Simulation summary

amorphous oxide of In and Zn in the atomic ratio 2:1, O atom (bonded to 4 In; 3.18 Å from the defect) at an O vacancy holding one H (charge +1; as H on metal; the missing O was bonded to 3 In; nearest metals In at 2.1 Å, In at 2.2 Å, In at 2.5 Å, Zn at 3.1 Å and Zn at 3.1 Å) by LAK on r²SCAN geometries (remark: such values missed their lab check; a learned potential made the glass) -> ¹⁷O quadrupolar coupling constant C_Q 3.15 MHz
amorphous oxide of In and Zn in the atomic ratio 1:3, O atom (bonded to 2 In and 2 Zn; 2.80 Å from the defect) at an O vacancy with one H 2.1 Å away (charge -1; as H on metal; the missing O was bonded to 2 In and 2 Zn; the metals nearest to the vacant site are Zn at 1.7 Å, In at 2.0 Å, Zn at 2.3 Å, In at 2.6 Å and Zn at 2.6 Å) by HSE06 on r²SCAN geometries (remark: such values missed their lab check; a learned potential made the glass; it may ionize in a larger cell; metals trap two of the electrons, and in HSE06 such forms are almost never as stable as charge +1) -> ¹⁷O quadrupolar coupling constant C_Q 4.47 MHz
(2×1)-reconstructed Si(100) carrying one Cl on every dimer atom, etch step (*Si)2(*SiCl)SiCl + Cl(g) → (*Si)(*SiCl)SiCl2 + *Si• (Cl• breaking the Si-Si back bond; biaxially strained by +2%), 1.23 nm^2 surface supercell by RPBE//r²SCAN+rVV10 (remark: not checked against measurements; without the halogen atom's spin-orbit coupling) -> adsorption energy before reaction (negative if bound) -0.11 eV, reaction energy ΔE_r from the isolated reactants to the product -0.81 eV
Mo3Si (Pm-3n), interstitial N atom (N_i), lowest-energy site, N coordinated by 1 Si and 2 Mo, N from NH3 with H2 as by-product by r²SCAN+rVV10 on rescaled r²SCAN geometries (remark: not checked against measurements) -> dissolution energy neglecting zero-point vibrations 3.26 eV, energy of dissolution (r2SCAN ZPVE included) 2.85 eV
Ir substituting for Ta in amorphous TaN, sample mean, one value per site by r²SCAN (remark: not checked against measurements; a learned potential made the glass; only 1 site gave a value; sites were chosen for an easy hop of the host's atom) -> vacancy-assisted diffusion activation energy measured from the Ta self-diffusion value (difference of migration barriers, less the binding to the vacancy) -0.59 eV
α-cristobalite SiO2(101) with 4.9 single silanols per nm², band of the bend of OH bonded to Si (the higher in wavenumber of 2 such; one mode per cell) at the reacting site before the step O-Ru(EtCp)* + N2H4 → O-Ru(NHNH2)* + EtCpH (earlier: Ru(EtCp)(dmpd) binds at O-H and loses dmpd as Hdmpd; dmpd = 2,4-dimethylpentadienyl), 1.6 nm² cell by rev-vdW-DF2 (remark: not checked against measurements) -> out-of-plane IR intensity per cell 28 km/mol
clean monoclinic HfO2(-111) surface, Cl atom (in Cl3Ti; bonded to Ti, and to 2 Hf of the surface) of the adsorbed product of the step TiCl3* → TiCl2* + Cl* (earlier: TiCl4 dissociates at its bond to Cl), θ = 0.76 nm⁻² by HSE06 ΔSCF on r²SCAN+rVV10 geometries (remark: its lab check passed, but had no case like this; the product may have lower forms) -> Cl 2p3/2 BE (vs. E_vac of the adsorbate-free surface, one-point calibration to experiment) 203.80 eV
SiHCl3 adsorbed on Si-terminated TaSi2(10-12) precovered with 11.8 Si per nm², 1.53 nm² cell by rev-vdW-DF2 (remark: this method missed its lab check on clean surfaces) -> energy of adsorption (negative = exothermic) -0.49 eV